Computed values

formula	method	result
SiF₂I adsorbate on Mo₅Si₃(110), Si-terminated	rev-vdW-DF2	shortest Si–Mo bond length between adsorbate and surface 2.46 angstrom; nearest-neighbour distance from adsorbate Si to surface Si 2.92 angstrom; shortest I–Mo bond length between adsorbate and surface 2.95 angstrom; F–Si bond length in the adsorbate 1.62 angstrom; Si–I bond length in the adsorbate 2.61 angstrom
Si₂ on Mo(110)	rev-vdW-DF2	shortest Si–Mo bond length between adsorbate and surface 2.48 angstrom; intra-adsorbate Si–Si bond length 2.44 angstrom